Simulation summary

r2SCAN on HSE06 geometries gives a vacancy of C next to a vacancy of Si in 3C-SiC in F-43m (3C polytype, charge +1, spin 3/2, about C3v symmetry, nucleus: C with 4 Si at 1.88 to 1.89 Å, 2.92 Å from the atom with the most spin, mean of 6 alike) (remark: a state with opposed spins is lower; not HSE06's ground state; in a test radical the isotropic part was over 25% off the all-electron value) an isotropic ¹³C hyperfine coupling constant of 6.75 MHz and an axial component b of the carbon-13 hyperfine tensor (A∥ = a + 2b) of 1.68 MHz.